crystal, method, remark, energy difference between the ground state and the next level [meV]
strained Si (ε = −0.31%) doped to N_B = 1 × 10¹³ cm⁻³, VASP (PBEsol), the next with an even envelope, 12.1